DFT results

In2TeSe (space group P4/mmm), neutral Se-on-In antisite (next to 4 Se and 2 Te), 32-atom cell, from the pure elements
functional: DFT-PBEsol
remark: doubtful: it includes the strain energy of another functional's geometry
formation energy: 0.9 eV

ordered Al1.25In0.75O3 (space group P1)
functional: SevenNet-0 (machine-learned potential)
bulk modulus: 176 GPa

ScSbSe2Te (space group R3m)
functional: PET-OMat-S+D3(BJ) (machine-learned potential)
polycrystalline shear modulus in the Voigt-Reuss-Hill approximation: 28.92 GPa
modulus of elasticity (Hill average): 71.55 GPa
single-crystal elastic constant C11: 84.22 GPa
single-crystal elastic constant C12: 23.64 GPa
single-crystal elastic constant C13: 28.82 GPa
single-crystal elastic constant C33: 77.41 GPa

NaFeAs (space group P4/nmm), substitutional W on the Na site (WNa), site fraction 1/8
functional: DFT-PBE
substitution energy E_sub: 2.2 eV

AlAs, (001) film, about 8 Å thick, with gallium in place of the outermost aluminum
functional: DFT-PBEsol
DOS within ~0.2 eV of EF: 0.442 states/eV per atom

Sb4Se3Te3 (space group Cm)
functional: PBE+D3(BJ)
mean spacing of neighbouring layers: 9.672 angstrom

WSiO4 (space group I41md)
functional: MACE-MPA-0 (machine-learned potential)
average volume per atom: 10 Å3/atom

Ca3BN3 (space group P4/mmm), neutral vacancy on the N sublattice (VN) (5-fold site), vs. pure elements, 28 atoms/cell
functional: DFT-PBE
formation energy: 4.0 eV

zincblende HgSe (110) surface, film thickness 6.7 Å
functional: hybrid DFT (HSE06)
calculated Eg^dir: 1.383 eV
experiment: bulk HgSe (F-43m): band gap = 0.0 eV (zero-gap material)

Y2ScAlN4 (space group R-3m), neutral Y-on-Sc antisite, 32-atom cell, from the pure elements
functional: DFT (LDA)
formation energy: 0.8 eV

ordered In0.25Al0.75P (11-20) surface (space group P3m1), film thickness 9.9 Å
functional: DFT-PBE
VBM depth below vacuum: 5.5 eV

V2MnFe (space group P4/mmm), (110) surface, 8.0 Å film
functional: DFT (LDA)
DOS within ~0.2 eV of EF: 0.951 states/eV per atom
maximum spin magnetic moment on a single atom: 0.001 Bohr magnetons

Re2MoO9 (space group Cmmm), N substituting for O (site 3 of 4), 1 in 18
functional: DFT-PBE
a-axis length: 7.375 angstrom
length of lattice vector b: 12.89 angstrom
c lattice constant: 3.798 angstrom
mean dopant–neighbour distance over the 2 closest atoms: 1.861 angstrom
per-atom volume change ΔV/V0: 0.573 %

Ta3Ag (space group Pm-3n)
functional: DFT-PBEsol
a-axis length: 5.181 angstrom

Al4As3P (space group P-43m)
functional: PBEsol0
calculated Eg: 2.6 eV

Ir3Rh (010) surface (space group C2/m), film thickness 8.1 Å
functional: DFT (r2SCAN)
DOS within ~0.2 eV of EF: 1.225 states/eV per atom